First-principles data

compound	space group	system	experiment	theory	theoretical energy gap [eV]
Cs₂NaTlF₆	Fm3̄m, #225	-	-	GW (G₀W₀@PBE)	6.58
InGaZnO₄	R3m, #160	under biaxial strain of +2% in the (0001) plane	unstrained InGaZnO4 (phase not stated): band gap 3.4 eV	RS-DDH	3.34
ZrTiSnS₆	P3m1, #156	-	-	PBEsol+DMFT	0.65
KAgZrF₆	P312, #149	at 5 gigapascals	-	HSE12+SOC	5.83